Simulation summary

HSE06 run on Fe4HfPd (space group F-43m) finished: net moment = 1.73 μB per atom
r²SCAN+D3(BJ) run on Pt6TaV (space group Cmmm), +2.4% (001) biaxial strain, out-of-plane dimension fixed finished: net moment = 0.16 μB per atom
LDA (VWN) run on Co2TiAl (space group P4/mmm) finished: net moment = 0.00 μB per atom [measured: Co2TiAl (L2_1 Heusler, Fm-3m): saturation moment per atom = 0.185 μB]
r²SCAN+rVV10 run on ε-Mn4N finished: net moment = 2.81 μB per atom [measured: saturation moment per atom = 0.24 μB]
optB86b-vdW run on Hf2Mn6Ta3Zr (space group Cmmm) finished: net moment = 0.09 μB per atom
r²SCAN run on α-Cl3Mo finished: net moment = 0.00 μB per atom
PBEsol run on GdSnC (space group P4/nmm) finished: net moment = 2.25 μB per atom
LDA run on KRhF6 (space group R-3), at 20 GPa finished: net moment = 0.25 μB per atom
rev-vdW-DF2+SOC run on Mn2S4Sn (space group Cmmm), sheared by +1.5% between the [010] and [100] axes finished: net moment = 0.00 μB per atom
r²SCAN+rVV10 run on D022-GaMn3, uniaxial strain ∥ [001]: +2%, transverse dimensions constant finished: net moment = 0.50 μB per atom [measured: unstrained GaMn3 (tetragonal D0_22, I4/mmm): saturation moment per atom = 0.25 μB (approximate value)]
r²SCAN+rVV10 run on CaFeOS (space group Cmc21) finished: net moment = 0.00 μB per atom
r²SCAN+D3(BJ) run on cubic perovskite CsF3V finished: net moment = 0.00 μB per atom